formula & symmetry & case & method & remark & result \\
\hline
elementary step AlH(CH₃)₂* → Al(CH₃)₂* + H* on CoAl(110) (Al/Co termination, CH₃ precoverage 6.6 nm⁻²) & - & 0.91 nm² of surface per periodic cell & harmonic transition-state theory on RPBE//rev-vdW-DF2 & the layer rearranges into a higher form than its reference, and a lower one may exist & log10(k1/s⁻¹), forward step, T = 200 °C 12.4; log10(k1/s⁻¹), forward step, T = 300 °C 12.4; log10(k1/s⁻¹), forward step, T = 400 °C 12.4 \\
reaction Rh(acac)(cod)* + O* → Rh(CH3C(O)CHC(CH2)O)(cod)* + OH* on Rh(211) & - & acac: acetylacetonate, cod: 1,5-cyclooctadiene & optB88-vdW//rev-vdW-DF2 & this method puts whole depositions too far uphill & surface reaction energy ΔE, each adsorbate in its own cell -0.59 eV \\
4H-SiC & P63mc & interstitial Rh, 4H polytype, charge 0, spin 1/2, about C1 symmetry, nucleus: Rh with 4 C at 1.96 to 2.21 Å and 6 Si at 2.14 to 2.57 Å, part of the defect, 1.96 Å from the atom with the most spin & r2SCAN on HSE06 geometries & transition-metal guests' couplings missed their lab check; the orbital term is left out, and may be large & ¹⁰³Rh isotropic hyperfine parameter a 23.7 MHz; anisotropic ¹⁰³Rh hyperfine constant b (A∥ = a + 2b) 8.51 MHz \\
a-InGaO (In:Ga = 3:1) & - & O atom (bonded to 2 In and 1 Ga; 3.16 Å from the defect) at an O vacancy holding two H (charge +2; as one H on metal and a hydroxyl; the missing O was bonded to 2 In and 2 Ga; nearest metals Ga at 1.8 Å, In at 2.4 Å, Ga at 2.4 Å, In at 2.4 Å and Ga at 3.4 Å) & DFT (r2SCAN) & not checked against measurements; a learned potential made the glass; without the cell's charged background, about 0.2 eV higher per unit of positive charge; with the core hole its sign may differ & O 1s binding energy shift in the initial-state approximation, relative to the O mean in the pristine film -0.07 eV; defect-induced initial-state shift in the O 1s binding energy of the same atom 0.07 eV \\
reaction of MoO₂F₂ with H₂O₂ to form MoO₂(OOH)F and HF in the gas phase & - & - & transition-state theory with Eckart tunneling on PBE0-D3(BJ)//ωB97X-D3(BJ) & the same calculation in ωB97M-V missed its lab check on rates & base-10 logarithm of the limiting high-pressure rate constant k∞ in cm³ molecule⁻¹ s⁻¹ at 100 °C -18.6; base-10 logarithm of the limiting high-pressure rate constant k∞ in cm³ molecule⁻¹ s⁻¹ at 200 °C -17.8; base-10 logarithm of the limiting high-pressure rate constant k∞ in cm³ molecule⁻¹ s⁻¹ at 300 °C -17.2; base-10 logarithm of the limiting high-pressure rate constant k∞ in cm³ molecule⁻¹ s⁻¹ at 400 °C -16.7 \\
shorted FeCAP made of (001)-oriented Pca21 Hf₀.₅Zr₀.₅O₂ and W(110) electrodes & - & 8 cation planes thick, ordered alloy, bcc W strained to fit the film, abrupt single-domain model, polarization counted from cubic fluorite, with Sc in place of all the outermost cations and 1/2 O removed for each outermost cation at its top interface, at the top electrode & RPBE on r2SCAN+rVV10 geometries & the same calculation in r2SCAN+rVV10 missed its lab check; includes any change in the interface's bonding & ΔφBn on switching P from pointing toward the electrode to pointing away from it 1.46 eV \\
AsH₃ on defective single-layer MoS₂ (unsupported), with 1 in 16 S sites of the top S layer vacant & - & molecular adsorption, coverage 0.72 nm⁻² & rev-vdW-DF2//r2SCAN+rVV10 & not checked against measurements & electronic adsorption energy ΔE_ads, exothermic negative -0.24 eV \\
reaction TiCpCl2* → TiCpCl* + Cl* on Si-terminated TiSi(210) (axes b < c < a) & - & - & r2SCAN+rVV10//rev-vdW-DF2 & this method puts whole depositions too far uphill & surface reaction energy ΔE, each adsorbate in its own cell 0.32 eV \\
Pca2₁ Hf₀.₅Zr₀.₅O₂ with 3.12% Ba on cation sites, compensated by vacancies on 1.56% of O sites & - & (111) layer under equibiaxial strain of +2%, one Zr₁₆Hf₁₅BaO₆₃ special quasi-random cell, domain-wall-free switching with interchange of spacer and polar sublayers & DFT (r2SCAN) & not checked against measurements; another path to the same state is lower & energy barrier to polarisation reversal, ΔEb 47.5 meV per formula unit \\
HfZrO4 & Pc & vacancy of Hf, net spin 0 μB at charge 0 and 1 μB at charge -1 & DFT (r2SCAN) & the same atoms are lower as another defect; a lower electronic state was found; such energies were too low in their lab check & classical (Franck-Condon) emission energy for radiative electron capture at charge 0 0.09 eV \\
gaseous Sc(OMe)2 & - & name: dimethoxoscandium & binary-encounter-Bethe (BEB) theory on G0W0 levels//ωB97X-D3(BJ) & not checked against measurements & maximum total EI cross section 14.5 Å²; electron ionization (EI) cross-section peak energy 76 eV \\
α-cristobalite SiO₂(101) surface with 4.9 single silanol groups/nm² & - & reaction O-Al(OMe)2* + H2O → O-Al(OH)(OMe)* + MeOH (co-reactant's ligand exchange; following O-H* + Al(OMe)3 → O-Al(OMe)2* + MeOH; the grafted Al is bonded to one O and one OH of the surface), calculated in a cell of 1.63 square nanometers & r2SCAN+rVV10 & - & ZPE correction to the activation energy relative to the adsorbed state -0.09 eV; zero-point correction to ETS − E(separated reactants) -0.01 eV; ZPE correction to the pre-reaction adsorption energy 0.08 eV; zero-point contribution to the reaction energy, with reactants and products each at infinite separation 0.04 eV \\
gas-phase reaction FeCp2 + H2O → FeCp(OH) + CpH & - & - & transition-state theory on ωB97M(2)//PBE0-D3(BJ) & not checked against measurements; the saddle lies below the separated products; far from the other functionals; the products need a change of spin; the barrier from the reactants' complex may be much higher & log10(k_obs/s⁻¹) under pseudo-first-order conditions, 100 Pa co-reactant, 200 °C -31.4; log10(k_obs/s⁻¹) under pseudo-first-order conditions, 100 Pa co-reactant, 300 °C -25.1; log10(k_obs/s⁻¹) under pseudo-first-order conditions, 100 Pa co-reactant, 400 °C -20.7 \\
elementary step SiH₃CH₃* → SiH₂CH₃* + H* on the Si termination of Mo₃Si(110) at 17.0 nm⁻² O precoverage & - & 1.35 nm² of surface per periodic cell & RPBE//rev-vdW-DF2 & the layer has a lower arrangement that the search missed; the surface itself rearranges; counts from the reactant's rearranged layer; the top may be too high, as its layer is in a higher form than the reactant's; the search may have missed a lower arrangement of the layer; may include a further rebuilding of the surface; it binds differently on the clean surface & change in transition-state energy from the clean surface, with both energies relative to the gas 2.03 eV \\
amorphous In-Ga-Zn oxide (In:Ga:Zn = 2:2:1) & - & O atom (neighbours Ga at 1.83 Å (which has 4 O), Ga at 1.84 Å (4 O), In at 2.27 Å (6 O)), defect-free, quenched sample 8, 1 eV broadening, energy scale calibrated to ZnO's measured peak & r2SCAN with half a core hole & such values missed their lab check; a learned potential made the glass & O K-edge XANES onset energy at σ = 0.25 Mb 532.12 eV; normalized first moment of the O K-edge XAS spectrum over 528–548 eV 539.21 eV; 1st peak energy in O K-XANES (of 4 peaks) 533.9 eV; O K-edge absorption peak energy (2nd of 4 peaks) 536.0 eV; hν at O K-edge XAS peak 3 of 4 539.3 eV; position of the 4th of 4 absorption peaks at the O K edge 543.7 eV \\
MgZnO2 (Pmc21) with Sb on 3.12% of the Zn sites (6.6×10²⁰ cm⁻³) & - & ordered alloy, periodic array of neutral dopants, at the undoped r2SCAN lattice, site symmetry m, no spin-orbit coupling & DFT (r2SCAN) & not checked against measurements; another form is close in energy, and other methods may prefer it & Sb p level centre in the conduction band, measured from the valence-band maximum 4.50 eV; bottom of the Sb p level in the conduction band (above the valence band edge) 4.20 eV; Sb p level top in the CB, measured from the VBM 4.91 eV; filling of the conduction-band Sb p level 0.0 %; share on Sb of the Sb p level in the conduction band 37 % \\